DFT results

When Sc5Al2P7 in C2/m is calculated with DFT (PBE), the formation energy is -1.15 eV/atom. When B₄FeMo₄Ni in #12 is calculated with SevenNet-l3i5 (machine-learned potential), the formation energy is -0.50 eV/atom.